Calculated properties

Compound, System, Method, ⟨Bi–O⟩ [angstrom], Shortest C···H contact between neighbouring molecules [angstrom], min. intermol. H-H dist. [angstrom], min. intermol. C-C dist. [angstrom], Shortest Bi···C contact between neighbouring molecules [angstrom]
solid Bi(C10H21O)3 (C10H21O has SMILES CC(C)C([O-])(C(C)C)C(C)C), "molecular crystal, sp. gr. P21/c, Z(primitive) = 4", rev-vdW-DF2, 2.101, 2.66, 2.15, 3.57, 3.81